{"formula": "nitrided SiO₂/Si(001)", "case": "Si atom (bonded to 1 F at 1.61 Å and 3 Si at 2.33 to 2.37 Å; bonded to the added F; 0.6 Å into the Si from the interface) at a Si dangling bond (backed by three Si, a model of the Pb1 centre) with added F (charge 0; at the interface) in a stack", "xc": "HSE06 ΔSCF", "remark": "atoms' shifts narrowly missed their lab check; one small model of the interface; the frozen core made Si's shifts 12% too large in test molecules", "Si 2p binding energy shift with respect to the average in the interior of defect-free silicon [eV]": 1.18}
{"formula": "amorphous SiO₂ with an orthorhombic Hf₀.₅Zr₀.₅O₂(100) overlayer", "case": "Si atom (bonded to 4 O at 1.58 to 1.64 Å; 3.9 Å from the defect's centre; 0.5 Å into the amorphous SiO2 from the interface) at interstitial H (charge +1; 1.0 Å into the amorphous SiO2 from the interface) in a stack", "xc": "PBEsol ΔSCF on HSE06 geometries", "remark": "atoms' shifts narrowly missed their lab check; one small model of the interface; the alloy is an ordered stand-in; the frozen core made Si's shifts 12% too large in test molecules", "Si 2p core-level shift (CLS) referenced to the same atom in the defect-free cell [eV]": 0.09, "initial-state Si 2p binding energy shift relative to the same atom in the defect-free structure [eV]": 0.10, "Si 2p ΔBE, final-state part (with defect minus without, same atom) [eV]": -0.01}
{"formula": "SiO₂ on (112̄0) 4H-SiC", "case": "Si atom (bonded to 3 C at 1.90 to 1.96 Å and 1 Si at 2.52 Å; 2.2 Å from the defect's centre; 0.6 Å into the 4H-SiC from the interface) at an O vacancy with added H (charge -1; 0.8 Å into the amorphous SiO2 from the interface) in a stack", "xc": "PBEsol ΔSCF on HSE06 geometries", "remark": "atoms' shifts narrowly missed their lab check; one small model of the interface; its carriers may lie in a trap of the stack's own; the passivant doesn't stay bonded at the defect; the frozen core made Si's shifts 12% too large in test molecules", "Si 2p core-level shift (CLS) referenced to the same atom in the defect-free cell [eV]": -1.04, "initial-state Si 2p binding energy shift relative to the same atom in the defect-free structure [eV]": -0.62, "Si 2p ΔBE, final-state part (with defect minus without, same atom) [eV]": -0.42}
{"formula": "(001)Si/Al₂O₃ structure", "case": "Si atom (bonded to 1 O at 1.63 Å and 3 Si at 2.35 to 2.43 Å; 3.5 Å from the defect's centre; 0.7 Å into the Si from the interface) at an O vacancy with added 2 H (charge +2; 1.0 Å into the amorphous Al2O3 from the interface) in a stack", "xc": "HSE06 ΔSCF", "remark": "atoms' shifts narrowly missed their lab check; one small model of the interface; includes a wider rearrangement of the stack; the passivant doesn't stay bonded at the defect; the frozen core made Si's shifts 12% too large in test molecules", "Si 2p core-level shift (CLS) referenced to the same atom in the defect-free cell [eV]": -1.55}
{"formula": "amorphous InGaZnO₄ capped with amorphous SiO₂ (model no. 2)", "case": "Si atom (bonded to 3 O at 1.61 to 1.62 Å and 1 N at 1.69 Å; bonded to the added N; 5.2 Å into the amorphous SiO2 from the other interface) at an O vacancy with added NH (charge 0; 6.3 Å into the amorphous SiO2 from the interface) in a stack", "xc": "PBEsol ΔSCF on HSE06 geometries", "remark": "atoms' shifts narrowly missed their lab check; one small model of the interface; the frozen core made Si's shifts 12% too large in test molecules", "Si 2p core-level shift (CLS) referenced to the same atom in the defect-free cell [eV]": -0.39, "initial-state Si 2p binding energy shift relative to the same atom in the defect-free structure [eV]": -0.29, "Si 2p ΔBE, final-state part (with defect minus without, same atom) [eV]": -0.10}
{"formula": "film of SiO₂ on (001) Si₀.₇₅Ge₀.₂₅ fully strained to Si", "case": "Si atom (bonded to 3 O at 1.62 to 1.64 Å and 1 Si at 2.46 Å; 1.4 Å from the defect's centre; 3.1 Å into the amorphous SiO2 from the interface) at an O vacancy (charge 0; 1.8 Å into the amorphous SiO2 from the interface) in a stack", "xc": "r2SCAN ΔSCF on HSE06 geometries", "remark": "atoms' shifts narrowly missed their lab check; one small model of the interface; the alloy is an ordered stand-in; the frozen core made Si's shifts 12% too large in test molecules", "Si 2p core-level shift (CLS) referenced to the same atom in the defect-free cell [eV]": -1.00}
{"formula": "Si₃N₄ capped with SiO₂", "case": "Si atom (bonded to 3 N at 1.76 to 2.03 Å; 3.7 Å from the defect's centre; 5.4 Å into the amorphous Si3N4 from the other interface) at an N vacancy (charge -3; 5.8 Å into the amorphous Si3N4 from the interface) in a stack", "xc": "r2SCAN ΔSCF on HSE06 geometries", "remark": "atoms' shifts narrowly missed their lab check; one small model of the interface; atoms move off their sites; a lower structure may be missing; the frozen core made Si's shifts 12% too large in test molecules", "Si 2p CLS vs. mean BE inside defect-free a-Si₃N₄ [eV]": -2.91}
{"formula": "HfO2/SiO2 on Si0.75Ge0.25(001) strained to Si", "case": "Si atom (bonded to 1 O at 1.62 Å, 1 F at 1.64 Å and 2 Si at 2.34 to 2.38 Å; bonded to the added F; 0.4 Å into the Si0.75Ge0.25 from the Si0.75Ge0.25/SiO2 interface at the channel's upper face) at an O vacancy with added 2 F (charge 0; 0.2 Å into the Si0.75Ge0.25 from the Si0.75Ge0.25/SiO2 interface at the channel's upper face) in a stack", "xc": "r2SCAN ΔSCF on HSE06 geometries", "remark": "atoms' shifts narrowly missed their lab check; one small model of the interface; the alloy is an ordered stand-in; the frozen core made Si's shifts 12% too large in test molecules", "Si 2p core-level shift (CLS) referenced to the same atom in the defect-free cell [eV]": 0.44}
{"formula": "(001)Si/Si₃N₄ structure", "case": "Si atom (bonded to 1 H at 1.56 Å and 3 Si at 2.30 to 2.37 Å; bonded to the added H; 2.7 Å into the Si from the interface) at interstitial H (charge +1; 2.2 Å into the Si from the interface) in a stack", "xc": "HSE06 ΔSCF", "remark": "atoms' shifts narrowly missed their lab check; one small model of the interface; the frozen core made Si's shifts 12% too large in test molecules", "Si 2p binding energy shift with respect to the average in the interior of defect-free silicon [eV]": 0.72}
{"formula": "monoclinic HfO2(001) on amorphous SiO2", "case": "Si atom (bonded to 3 O at 1.60 to 1.64 Å and 1 N at 1.85 Å; bonded to the added N; 1.3 Å into the amorphous SiO2 from the interface) at an O vacancy with added N (charge +3; 0.6 Å into the amorphous SiO2 from the interface) in a stack", "xc": "PBEsol ΔSCF on HSE06 geometries", "remark": "atoms' shifts narrowly missed their lab check; one small model of the interface; includes a wider rearrangement of the stack; atoms move off their sites; the atoms were relaxed in a higher electronic state; a final state kept from drawing electrons into an empty level; the frozen core made Si's shifts 12% too large in test molecules", "Si 2p core-level shift (CLS) referenced to the same atom in the defect-free cell [eV]": 1.01, "initial-state Si 2p binding energy shift relative to the same atom in the defect-free structure [eV]": 1.25, "Si 2p ΔBE, final-state part (with defect minus without, same atom) [eV]": -0.24}
{"formula": "4H-SiC", "sg": "P63mc", "case": "C on Si's site next to C on Si's site, 4H polytype, charge +2, on the Si site with 4 C at 1.88 to 1.89 Å, atom: Si with 4 C at 1.86 to 1.96 Å, 2.9 Å from the defect", "xc": "r2SCAN ΔSCF", "remark": "such values missed their lab check; the frozen core may make Si's shifts 10 to 20% too large", "silicon 2p core-electron binding energy minus its value at the same site in the defect-free lattice [eV]": 0.85, "Si 2p core-level binding energy shift relative to the average over Si sites in the perfect crystal [eV]": 0.83, "initial-state component of the silicon 2p XPS chemical shift, referenced to the same crystallographic site in the defect-free host [eV]": 0.93, "ΔEB(Si 2p) due to final-state effects (vs. the same site in the pristine host) [eV]": -0.08}
{"formula": "HfO₂/SiO₂/Si(001)", "case": "Si atom (bonded to 1 O at 1.66 Å, 1 S at 2.13 Å and 2 Si at 2.29 to 2.31 Å; bonded to the added S; 0.8 Å into the Si from the Si/SiO2 interface at the channel's upper face) at a Si dangling bond (backed by two Si and one O) with added SH (charge 0; at the Si/SiO2 interface at the channel's upper face) in a stack", "xc": "r2SCAN ΔSCF on HSE06 geometries", "remark": "atoms' shifts narrowly missed their lab check; one small model of the interface; the frozen core made Si's shifts 12% too large in test molecules", "Si 2p core-level shift (CLS) referenced to the same atom in the defect-free cell [eV]": 0.28}